Simulation summary

When Ti3Fe3Ge2Si (P-62m) is calculated with r2SCAN, the largest local spin moment inside an integration sphere is 2.12 μB.
When full-Heusler Fe2TiGe (Fm-3m) is calculated with r2SCAN, the average Bader charge of Fe is -0.47 e, the average Bader charge of Ti is 1.32 e and the average Bader charge of Ge is -0.37 e.